Simulation summary

RPBE gives neutral Al on the Sb site in ordered AlP₀.₅Sb₀.₅ in R3m, no. 160 (vs. pure elements, 28 atoms/cell) (remark: doubtful: it includes the strain energy of another functional's geometry) an E_f of 1.93 eV.
WC gives neutral interstitial H in hcp Al in P6₃/mmc, no. 194 (vs. pure elements, 36 atoms/cell) (remark: doubtful: it includes the strain energy of another functional's geometry) an E_f of 0.61 eV.
MACE-MPA-0 (machine-learned potential) gives a neutral Ga vacancy (site 1 of 3) in GaAlN2 in Cm (36-atom cell, from the pure elements) an E_f of 6.40 eV.
DFT (LDA) gives a neutral native Si interstitial in α-Si₃N₄ (28-atom simulation cell, Si-rich chemical potentials) (remark: doubtful: it includes the strain energy of another functional's geometry) an E_f of 5.18 eV.
DFT-PBEsol predicts that neutral Sr on the Zn site in SrZn₂Sb₂ in P3̄m1, no. 164 (vs. pure elements, 30 atoms/cell) has an E_f of -0.22 eV.
rSCAN gives a neutral O vacancy in Fe₂O₃ in R3̄c, no. 167 (40-atom simulation cell, O-rich chemical potentials) (remark: doubtful: it includes the strain energy of another functional's geometry) an E_f of 4.10 eV.
DFT-PBE predicts that neutral Ta on the Mo site in TaMoN₂ in Pmm2, no. 25 (vs. pure elements, 32 atoms/cell) has an E_f of -1.56 eV.
r²SCAN+D3(BJ)-ATM+SOC predicts that a neutral Ta vacancy in TiNb2TaC4 in P2/m (32-atom cell, from the pure elements) (remark: doubtful: it includes the strain energy of another functional's geometry) has an E_f of 5.62 eV.
optB88-vdW gives neutral interstitial H in R8 Si (vs. pure elements, 32 atoms/cell) (remark: doubtful: it includes the strain energy of another functional's geometry) an E_f of 0.92 eV.
DFT (LDA) gives a neutral Zr vacancy in C15 ZrZn₂ in Fd3̄m, no. 227 (24-atom simulation cell, Zr-rich chemical potentials) (remark: doubtful: it includes the strain energy of another functional's geometry) an E_f of 2.03 eV.
SevenNet-0 (machine-learned potential) predicts that neutral Si on the Fe site in naquite (FeSi) (32-atom simulation cell, Si-rich chemical potentials) has an E_f of -0.09 eV.
revPBE+D3(BJ) predicts that a neutral As vacancy (site 4 of 4) in ordered AlP₀.₂₅As₀.₇₅ in Cm, no. 8 (vs. pure elements, 32 atoms/cell) (remark: doubtful: it includes the strain energy of another functional's geometry) has an E_f of 4.37 eV.
DFT-r2SCAN predicts that a neutral Ti vacancy in Ti₂NbAl₉ in C2/m, no. 12 (vs. pure elements, 36 atoms/cell) has an E_f of 2.65 eV.
DFT-PBEsol predicts that a neutral Co vacancy in CoNiCu in P3m1, no. 156 (vs. pure elements, 27 atoms/cell) has an E_f of 1.66 eV.
r²SCAN+D3(BJ) predicts that a neutral Si vacancy (3-fold site) in SiC in C2/m, no. 12 (48-atom simulation cell, Si-rich chemical potentials) has an E_f of 3.25 eV.
DFT-PBEsol predicts that a neutral Pd vacancy in ScPdSb in Imm2 (under +0.75% of biaxial strain in the (110) plane (on the ordered crystal's own axes), 24-atom cell, from the pure elements) has an E_f of 1.89 eV.